First-principles data

A zinc interstitial defect in diamond cubic Si in Fd-3m (charge +1, spin 1/2, about Td symmetry, nucleus: Si with 4 Si at 2.35 to 2.36 Å, 4.72 Å from the atom with the most spin, mean of 4 alike) was studied in r²SCAN on HSE06 geometries (remark: probably depends on the cell's size; the isotropic part lacks core polarization), where its isotropic hyperfine constant a(²⁹Si) equals -15.7 MHz and its ²⁹Si dipolar hyperfine coupling T (A∥ = a_iso + 2T) equals -0.31 MHz.

Within DD-PBE0 on HSE06 geometries, chlorine substituting for carbon in 4H-CSi in P6₃mc (4H polytype, charge +2, spin 1/2, on the hexagonal site of C, about Cs symmetry, nucleus: Si with 3 C at 1.83 Å, 1 Cl at 2.50 Å and 3 Si at 2.62 to 2.63 Å, with the most spin) (remark: the isotropic part lacks core polarization) is found to have an isotropic hyperfine constant a(²⁹Si) of -111 MHz and a ²⁹Si dipolar hyperfine coupling T (A∥ = a_iso + 2T) of -43.6 MHz.